Al2ZrSrBa2O9 (space group P-3m1, #164) / r2SCAN / density: 5.731 g/cm³ / mean distance to the nearest neighbour: 2.105 Å / lattice constant a: 5.623 Å / lattice constant c: 6.892 Å / mean distance from Sr to its 12 nearest neighbours: 2.787 Å / mean distance from Ba to its 12 nearest neighbours: 2.827 Å
CdZn2BeTe4 (space group P-42m, #111) / r2SCAN / density: 5.543 g/cm³ / mean distance to the nearest neighbour: 2.574 Å / lattice constant a: 6.136 Å / lattice constant c: 6.067 Å / mean distance from the Te site to its 4 nearest neighbours: 2.651 Å
Mn3N (space group P6322) / r2SCAN (remark: not the ground state) / density: 6.449 g/cm³ / mean distance to the nearest neighbour: 1.961 Å / lattice constant a: 4.852 Å / lattice constant c: 4.518 Å / mean distance from the Mn site to its 2 nearest neighbours: 1.961 Å
LaRhNi (space group Imma) / r2SCAN / density: 9.559 g/cm³ / mean distance to the nearest neighbour: 2.737 Å / lattice constant a: 5.098 Å / lattice constant b: 5.516 Å / lattice constant c: 7.425 Å / mean distance from the Rh site to its 6 nearest neighbours: 2.680 Å
AlMg2NaTe4 (space group I-42m, #121) / r2SCAN / density: 3.726 g/cm³ / mean distance to the nearest neighbour: 2.719 Å / lattice constant a: 6.737 Å / lattice constant c: 11.96 Å / mean distance from the Te site to its 4 nearest neighbours: 2.819 Å
PdSrBaSi (space group R3m, #160) / r2SCAN / density: 4.175 g/cm³ / mean distance to the nearest neighbour: 2.898 Å / lattice constant a: 4.382 Å / lattice constant c: 25.79 Å / mean distance from the Si site to its 3 nearest neighbours: 2.530 Å
AlIn3N4 (space group Cm, #8) / HSE06 / density: 6.048 g/cm³ / mean distance to the nearest neighbour: 1.810 Å / lattice constant a: 12.14 Å / lattice constant b: 3.349 Å / lattice constant c: 5.845 Å / β of the conventional cell: 98.92 °
Cu4ScY3Si4 (space group C2/m, #12) / r2SCAN / density: 5.228 g/cm³ / mean distance to the nearest neighbour: 2.554 Å / lattice constant a: 16.47 Å / lattice constant b: 4.092 Å / lattice constant c: 7.077 Å / β of the conventional cell: 115.4 °